{"compound": "cubic PbAu2", "space_group": "Fd-3m, cubic", "system": "+3.6% biaxial strain in the (110) plane, other dimensions held", "method": "SevenNet-0 (machine-learned potential)", "lowest optical-branch frequency at the BZ center (negative for an imaginary mode) [cm⁻¹]": 16.17}